DFT results

## non-crystalline InGaZnO4 formed by cooling at 3 kelvin per picosecond, Ga atom (bonded to 5 O; 3.84 Å from the defect) at an O vacancy holding one H (charge +1; as H on metal; the missing O was bonded to 1 In, 1 Ga and 2 Zn; nearest metals Zn at 1.8 Å, In at 2.2 Å, Zn at 2.3 Å, Zn at 3.0 Å and Ga at 3.1 Å)
HSE06 on r²SCAN geometries results
remark: such values missed their lab check; a learned potential made the glass
nuclear quadrupole coupling constant C_Q of ⁷¹Ga: -11.4 MHz